{"formula": "amorphous SiO2 with 4.1 OH per nm²", "case": "reaction O-H* + HfCp2Me2 → O-Hf(C5H5)2Me* + CH4 (HfCp2Me2 = bis(cyclopentadienyl)dimethylhafnium) at a full inhibitor layer of trimethoxy(propyl)silane (bound by Si(nPr)(OMe)3 + H* → SiC5H13O2* + CH4O; 2.8 per nm²), 1.45 nm² cell", "xc": "rev-vdW-DF2//r²SCAN+rVV10", "remark": "not checked against measurements; from a constrained structure, not a true saddle; one patch of a glass that a learned potential made; the slab has a lower form", "TS energy relative to separated reactants [eV]": 4.40, "energy barrier with respect to the adsorbed state [eV]": 4.97, "TS energy on the inhibited surface relative to that on the uninhibited surface, each at its best site [eV]": 5.13}